{"compound": "triclinic Cl5N2P", "space_group": "P1", "method": "rev-vdW-DF2", "remark": "doubtful", "conduction-band effective mass [mₑ]": 2.87}
{"compound": "trigonal FeNb2O9Pb3", "space_group": "P-3m1", "system": "on the lattice of Ba3FeNb2O9", "method": "r²SCAN+rVV10", "magnetization M [μ_B/atom]": 0.27}
{"compound": "orthorhombic O3SnZn", "space_group": "Amm2", "method": "r²SCAN", "cell volume per atom [A^3/atom]": 16.5}
{"compound": "Ba3ZrTi2O9", "space_group": "Amm2", "system": "+0.5% biaxial strain in the (001) plane", "method": "GW (G0W0@r²SCAN)", "calculated direct band gap [eV]": 3.699}